## monoclinic Rb2Ag2ThO4 (space group C2/m)
MACE-MPA-0 (machine-learned potential) results
shear modulus (Hill average): 20.99 GPa
Young's modulus (Hill average): 54.87 GPa
highest zone-centre vibration of the computed cell: 577.7 cm⁻¹
Poisson's ratio (Hill average): 0.307
longitudinal speed of sound in a polycrystal: 3.492 km/s
transverse speed of sound in a polycrystal: 1.843 km/s

## cubic HfV3C4 (space group Pm-3m)
GFN1-xTB (tight binding) results
shear modulus (Hill average): 113.3 GPa
Young's modulus (Hill average): 291.7 GPa
elastic constant C11: 493.8 GPa
elastic constant C12: 95.65 GPa
elastic constant C44: 76.28 GPa
Poisson's ratio (Hill average): 0.287

## ZnIn2SnO6 (space group R3)
v2-sregTM results
mean electron effective mass: 0.19 electron masses

## AlGaN2 (space group P4/mmm)
PET-OMAD-S (machine-learned potential) results
mean lattice thermal conductivity at 300 K: 22.81 W/(m K)
lattice thermal conductivity across the c axis at 300 K: 25.02 W/(m K)
lattice thermal conductivity along the c axis at 300 K: 18.41 W/(m K)
mean lattice thermal conductivity at 300 K with a single isotope of each element: 22.98 W/(m K)

## Cs2RbZn3H9 (space group R-3m)
DFT (r2SCAN) results
density: 4.296 g/cm³
mean distance to the nearest neighbour: 2.123 Å
lattice constant a: 5.997 Å
lattice constant c: 20.72 Å
mean distance from the Zn site to its 6 nearest neighbours: 1.914 Å

## orthorhombic BaBi2O4 (space group Cmcm)
MACE-MPA-0 (machine-learned potential) results
volume: 18.0 Å³ per atom

## cubic CrRu2Ga (space group Fm-3m), keeping the CrMn2Ga lattice
PBEsol+SOC results
density of states within about 0.2 eV of the Fermi level: 1.061 states/eV per atom
largest spin moment on one atom: 1.624 μB
largest orbital moment on one atom, in size: 0.025 μB

## cubic Sn3Pb5 (space group P-43m)
DFT (r2SCAN) results
density: 7.321 g/cm³
mean distance to the nearest neighbour: 2.943 Å
lattice constant a: 6.810 Å
mean distance from Sn to its 4 nearest neighbours: 2.936 Å
mean distance from Pb to its 4 nearest neighbours: 2.956 Å

## orthorhombic SrMnSnSb (space group Cmcm)
hybrid DFT (HSE06) results
density of states within about 0.4 eV of the Fermi level: 0.295 states/eV per atom
spin polarisation near the Fermi level: -3.08 %
largest spin moment on one atom: 4.513 μB

## monoclinic KNaTeBr4Cl2 (space group C2)
HSE12 results
volume: 35.8 Å³ per atom

## rhombohedral KBiSSe (space group R3m)
PET-MAD-S 1.6 (machine-learned potential) results
volume: 29.0 Å³ per atom

## orthorhombic Ba3CdO4 (space group Cmmm), keeping the Ba3SrO4 lattice
SOGGA results
lowest optical phonon at the zone centre (negative if imaginary): -124.2 cm⁻¹
mean electronic relative permittivity: 5.104
long-wavelength refractive index (mean over directions): 2.259

## rhombohedral Hg4ZnSe2Te3 (space group R3m), biaxially strained by -3% in the (11-20) plane, cell otherwise fixed
GAM results
remark: without LO-TO splitting
highest zone-center phonon frequency: 170 cm⁻¹

## cubic Ba2TiMnO6 (space group Fm-3m)
DFT-PBEsol results
remark: not the ground state; without LO-TO splitting
highest zone-center phonon frequency: 713 cm⁻¹

## tetragonal copper zinc tin sulphide (space group I-4), uniaxial strain ε = +2% along [001]
hybrid DFT (HSE06) results
calculated band gap: 1.44 eV

## orthorhombic Ga2Al2PAs3 (space group Fmm2), (001) in-plane biaxial strain of -0.75%
r2SCAN+D4 results
lowest optical phonon at the zone centre (negative if imaginary): 95.58 cm⁻¹
mean electronic relative permittivity: 9.233
long-wavelength refractive index (mean over directions): 3.038

## orthorhombic AuZn (space group Pmma)
DFT-PBEsol results
density of states within about 0.4 eV of the Fermi level: 0.235 states/eV per atom
highest zone-centre vibration of the computed cell: 176.8 cm⁻¹

## rhombohedral Mg2Hg2Se3Te (space group R3m), (11-20) in-plane biaxial strain of -2%
DFT-PBEsol results
lowest optical phonon at the zone centre (negative if imaginary): 17.12 cm⁻¹

## orthorhombic HfTa2NbC4 (space group Pmm2)
r2SCAN-L results
formation energy: -0.81 eV per atom

## 3R-MoSe2 (space group R3m), -2.4% uniaxial strain along [0001]
rev-vdW-DF2 results
energy relative to the unstrained cell: 2.039 meV/atom
uniaxial stress, positive in tension: -1.254 GPa

## BaAgZn2Ga (space group Imm2), at 2 GPa
AM05 results
density of states within about 0.2 eV of the Fermi level: 0.493 states/eV per atom

## AgAuS (space group P21/m), +2% biaxial strain in the (100) plane
rVV10 results
volume: 23.5 Å³ per atom

## monoclinic Ga5N2AsSb2 (space group Cm)
hybrid DFT (HSE06) results
formation energy: -0.09 eV per atom

## trigonal Mg4Bi (space group P-3m1)
PET-OMat-S (machine-learned potential) results
lowest optical phonon at the zone centre (negative if imaginary): 42.64 cm⁻¹